Calculated properties

| formula | system | theory | N effective coordination number | average bond length of N [Å] |
|---|---|---|---|---|
| Ga/Y co-substituted AlN in the layered hexagonal phase, kept flat, with cation-site fractions of 4.17% and 4.17%, respectively | fully relaxed Al<sub>44</sub>Ga<sub>2</sub>Y<sub>2</sub>N<sub>48</sub> supercell, one special quasi-random structure | r2SCAN+rVV10 | 4.5 | 1.957 |
| rs-GaN with 12.5 cation% Li and 25 cation% Hf | fully relaxed Ga<sub>30</sub>Hf<sub>12</sub>Li<sub>6</sub>N<sub>48</sub> supercell, one special quasi-random structure | r2SCAN+rVV10 | 5.0 | 2.109 |
| rs-AlN with 37.5 cation% Mg and 12.5 cation% Mo | fully relaxed Al<sub>24</sub>Mg<sub>18</sub>Mo<sub>6</sub>N<sub>48</sub> supercell, one special quasi-random structure | r2SCAN+rVV10 | 5.5 | 2.068 |
| rs-GaN with 8.33 cation% Li and 16.7 cation% Hf | fully relaxed Ga<sub>36</sub>Hf<sub>8</sub>Li<sub>4</sub>N<sub>48</sub> supercell, one special quasi-random structure | r2SCAN+rVV10 | 5.6 | 2.127 |
| sphalerite-structure GaN:(Be,Sn) with 25 at.% Be and 25 at.% Sn relative to all cations | fully relaxed Ga<sub>24</sub>Be<sub>12</sub>Sn<sub>12</sub>N<sub>48</sub> supercell, one special quasi-random structure | r2SCAN+rVV10 | 3.8 | 1.931 |
| N-doped antipolar Pbca Hf<sub>0.5</sub>Zr<sub>0.5</sub>O<sub>2</sub> (3.12% of anion sites) with charge-compensating vacancies on 1.56% of the O sites | coherent with the (111) plane of the polar phase at +2% biaxial strain, in its own most stable orientation, one SQS supercell (Hf<sub>16</sub>Zr<sub>16</sub>O<sub>61</sub>N<sub>2</sub>) | r2SCAN+rVV10 | 3.8 | 2.144 |
| Ca/Zr co-substituted GaN in the layered hexagonal phase, kept flat, with cation-site fractions of 16.7% and 16.7%, respectively | pinned to the wurtzite polymorph's (0001) surface mesh, biaxial in-plane strain of 0%, cation disorder from a single Ga<sub>32</sub>Ca<sub>8</sub>Zr<sub>8</sub>N<sub>48</sub> SQS | r2SCAN+rVV10 | 3.1 | 1.940 |
| Ca/Hf co-substituted GaN in the layered hexagonal phase, kept flat, with cation-site fractions of 16.7% and 16.7%, respectively | pinned to the wurtzite polymorph's (0001) surface mesh, biaxial in-plane strain of +2%, cation disorder from a single Ga<sub>32</sub>Ca<sub>8</sub>Hf<sub>8</sub>N<sub>48</sub> SQS | r2SCAN+rVV10 | 3.3 | 1.977 |
| Sr/Si co-substituted AlN in the layered hexagonal phase, kept flat, with cation-site fractions of 8.33% and 8.33%, respectively | fully relaxed Al<sub>40</sub>Sr<sub>4</sub>Si<sub>4</sub>N<sub>48</sub> supercell, one special quasi-random structure | r2SCAN+rVV10 | 4.1 | 1.942 |